Simulation summary

With r2SCAN meta-GGA, we obtain for MgNi₂Sn₂ in No. 59 a net magnetic moment μ of 0.00 μB per atom. With HSE06 with spin-orbit coupling where it matters, at 300 K, we obtain for MoO₂Zn in No. 12 (carriers: both) (remark: without spin-orbit coupling) a HSE06 electron DOS mass of 0.42 m_0 and a HSE06 density-of-states hole mass mdh of 4.08 m_0. Calculations on the (112) surface of HfNb2Mo in Immm with r2SCAN meta-GGA yield a specific surface energy of 2.23 J m-2. Calculations on AlGeRe in No. 129 with r²SCAN+rVV10 yield a net magnetic moment μ of 0.00 μB per atom. With r2SCAN meta-GGA, we obtain for NV₃Zn₂ in No. 213 a net magnetic moment μ of 0.00 μB per atom. With Boltzmann equation in r²SCAN+U, we obtain for F₆MgNi₂ in No. 162 (remark: without scattering by spins) a r2SCAN+U Boltzmann-transport phonon thermal conductivity anisotropy factor (highest/lowest direction) at room temperature of 1.24, a smallest principal value of the lattice thermal conductivity tensor at room temperature from the Boltzmann transport equation with r²SCAN+U of 9.61 W/m·K, a Tr(κph)/3 at room temperature from the phonon Boltzmann equation at the r2SCAN+U level of 11.14 W/m·K and a mean phonon thermal conductivity κph at room temperature and 20 nm grain size calculated using r2SCAN with a Hubbard U correction of 5.41 W/m·K. Calculations on Mg₄Se₅Zn in No. 160 with strained cells' stresses (r²SCAN+rVV10) yield a P-wave modulus M as provided to AMSET of 78 GPa. With HSE06 with spin-orbit coupling, on the junction's k-mesh, we obtain for chalcopyrite magnesium germanium diarsenide a calculated energy gap Eg of the crystal forming the junction (spin-orbit interaction included) of 1.45 eV. With r²SCAN+rVV10, we obtain for a (11-4)-oriented Mg₂S₄SeZn₃ surface in No. 8 a specific surface energy of 0.68 J m-2. With r²SCAN+rVV10, we obtain for magnesium selenite in No. 62 a ΔHf of -1.81 eV atom⁻¹. In experiments on MgSeO3 (phase not stated), the formation enthalpy is -899.75 kJ/mol (298 K). Calculations on a (131)-oriented BiLaSn surface in No. 63 with r²SCAN+rVV10 yield a WF of 3.77 eV. With strained cells' levels (r²SCAN, without spin-orbit coupling), we obtain for F₆K₄Zn in No. 167 a deformation potential constant E1 for electrons of 3.5 eV. With r2SCAN meta-GGA, we obtain for the (11-1) surface of K4OsO5 in C2 (remark: may be polar) a specific surface energy of 0.39 J m-2. With r2SCAN meta-GGA, we obtain for O₂PdRb₃ in No. 92 a modulus of rigidity (G) of 11 GPa and a Young's modulus of elasticity of 28 GPa. Calculations on Ti2AlC MAX phase in P63/mmc (wavelength: 555, thickness: 200) with DFT (PBEsol) yield a minimum plasma energy over polarizations of 2.13 eV, an ωp,mid/ωp,max (principal values) of 1, a R at 555 nm of 44 %, a quasi-static Q_LSPR (−ε1/ε2) at 555 nm of 0.00, a CIE L* of 73 and an a* (CIE 1976 L*a*b*) of -3. With perturbation theory (r²SCAN), we obtain for CdTe₂Zn in No. 122 an ion-clamped dielectric constant passed to AMSET of 7.7. With DD-RSH-CAM with spin-orbit coupling, we obtain for Ge₃O₁₂Sc₄ in No. 2 a calculated Eg of 6.49 eV. Calculations on Sr2Ni in C2/m with r2SCAN meta-GGA (remark: the magnetic order is undecided) yield a site magnetic moment (max.) of 0.36 μ_B, a saturation magnetization of 0.03 T, a magnitude of the spin polarisation P at the Fermi energy of 0.00 % and a FM stabilisation energy against the most favourable competing order of 1 meV per magnetic atom. Calculations on tetragonal bismuthyl iodide in No. 129 with HSE06+D3 yield a calculated lowest direct bandgap of 2.60 eV, a bandgap calculated with spin–orbit coupling (SOC) of 1.96 eV, a mass density of 8.39 g/cm³ and a decomposition energy ΔEd (compound minus competing phases) of -55 meV atom⁻¹. When it is measured, the smallest direct gap is 1.94 eV (298 K, optical absorption), the band gap is 1.77 eV and the density is 7.92 g/cm³ (tetragonal, 298 K). With r²SCAN+rVV10, we obtain for Cu2ZnGeTeS3 in Cm a bulk modulus K of 76 GPa. With r²SCAN+rVV10, we obtain for a (110)-oriented SSbSc₂ surface in No. 62 a specific surface energy of 1.15 J m-2. Calculations on Nb₂O₆Ti in No. 102 with r2SCAN meta-GGA yield a mass density of 5.36 g/cm³, a decomposition energy ΔEd (compound minus competing phases) of 27 meV atom⁻¹, an energy of cohesion of 6.77 eV atom⁻¹ and a density of states at the Fermi level of 0.13 per eV per atom. With HSE06 hybrid DFT, we obtain for ZnAlSbTe in Pca21 a calculated Eg of 2.00 eV. Calculations on La₇Rh₅ in No. 12 with r2SCAN meta-GGA yield a defect-free London length λL calculated with r2SCAN, including the spin-orbit correction if any of 88 nm, an intrinsic coherence length ξ0 (r²SCAN, SOC-corrected where applicable) of 399 nm, an electron–phonon coupling constant times mean square phonon energy of 38.8 meV² and an Allen-Dynes logarithmic average frequency ωln (r2SCAN, any SOC correction included) of 6.4 meV.